Calculated properties

Calculations on CrPt$_5$ (space group Pm) (with the lattice vectors of CrAu$_5$) with BEEF-vdW yield a net spin moment of 0.0 Bohr magnetons per atom.
With DFT (LDA), we obtain for SrBaHfVO6 (space group F-43m) (spins ferromagnetic) a net spin moment of 0.1 Bohr magnetons per atom.
With HSE12s, we obtain for Fe$_3$CoPtNi$_7$ (space group Pmmm) ((001) in-plane biaxial strain of +1%) a net spin moment of 1.6 Bohr magnetons per atom.
Calculations on MnFe$_{15}$ (space group Pm$\bar{3}$m) with DFT-PBEsol yield a net spin moment of 2.0 Bohr magnetons per atom.